formula, symmetry, case, theory, remark, ΔQ (-2/-3) [amu^½ Å], maximum displacement of any atom between the q = -2 and q = -3 geometries [Å]
o-hafnia, "Pca21, No. 29", "Hf vacancy, spin state with total moment 0 μB for defect charge -2 and 1 μB for defect charge -3, metastable form of the defect at charge -2", HISS, one charge is never the lowest (negative U), 8.04, 0.95